Computed values

When Pd3SnSb in Cm is calculated with DFT-r2SCAN, the interband ε2 (3 eV) is 10 and the interband ε2 (5 eV) is 7.8.
When CaPd5Sb3 in Cmcm, No. 63 is calculated with DFT-r2SCAN, the interband ε2 (0.5 eV) is 67, the interband ε2 (0.75 eV) is 55, the interband ε2 (1 eV) is 38, the interband ε2 (1.25 eV) is 29, the interband ε2 (1.5 eV) is 24 and the interband ε2 (2 eV) is 15.